DFT results

F1 S1 Y1 (space group #62) by r2SCAN => EFG Vzz (Y) 2.38 ×10²¹ V/m², (Vxx − Vyy)/Vzz at the Y site 0.94, EFG Vzz (S) -1.54 ×10²¹ V/m², (Vxx − Vyy)/Vzz at the S site 0.15, absolute value of eQV_zz/h at the sulfur nucleus 2.58 MHz, highest-frequency S NQR line 1.30 MHz
Ba3 Mg2 P4 (space group #12) by r2SCAN+rVV10 => average Bader volume of Ba 27.5 Å^3, average Bader volume of Mg 6.9 Å^3, average Bader volume of P 37.1 Å^3
La4Bi3N2 (space group C2/m) by r2SCAN+rVV10 => DOS at EF with SOC 0.39 per eV per atom
F6 Sn1 Tl2 Zn1 (space group #148) by r2SCAN => calculated minimum direct band gap 2.93 eV, calculated Eg^SOC 2.69 eV
Au1 Ti1 (space group #123) by r2SCAN => reflectance at 450 nm 47 %, reflectance at 550 nm 52 %, reflectance at 633 nm 49 %, reflectance at 650 nm 50 %
NiPd8Au2 (space group P-1) by r2SCAN => DOS at EF with SOC 0.91 per eV per atom
Cu1 O6 Sr2 Ta1 (space group #225) by r2SCAN => (Vxx − Vyy)/Vzz at the Ta site 0.00, absolute value of eQV_zz/h at the tantalum nucleus 19.7 MHz, highest-frequency Ta NQR line 4.21 MHz, EFG Vzz (O) 6.47 ×10²¹ V/m², (Vxx − Vyy)/Vzz at the O site 0.00, absolute value of eQV_zz/h at the oxygen nucleus 4.01 MHz
Fe2 Ir1 Pt6 (space group #69) by r2SCAN => average Fe Bader charge 0.99 e, average Ir Bader charge -0.16 e, average Pt Bader charge -0.30 e
Ga1 In1 Pd1 Zn1 (space group #8) by r2SCAN => V/N 18 Å³ per atom
Au2 Sn3 Sr1 (space group #12) by r2SCAN => interband contribution to ε2 at 0.5 eV 62, interband contribution to ε2 at 0.75 eV 46, interband contribution to ε2 at 1 eV 34, interband contribution to ε2 at 1.25 eV 29, interband contribution to ε2 at 1.5 eV 24, interband contribution to ε2 at 2 eV 19
Al1 Sb1 Y2 (space group #38) by r2SCAN+rVV10 => Fermi-level DOS projected onto Y 4d orbitals (per eV per Y atom) 0.79, Fermi-level DOS projected onto Al 3p orbitals (per eV per Al atom) 0.28, Fermi-level DOS projected onto Sb 5s orbitals (per eV per Sb atom) 0.006, Fermi-level DOS projected onto Sb 5p orbitals (per eV per Sb atom) 0.086
Cd1 O3 Zn2 (space group #9) by r2SCAN => stiffness matrix element C44 28.6 GPa, stiffness matrix element C55 24.9 GPa, stiffness matrix element C66 38.3 GPa, stiffness matrix element C15 19.8 GPa, stiffness matrix element C25 -15.2 GPa, stiffness matrix element C35 0.8 GPa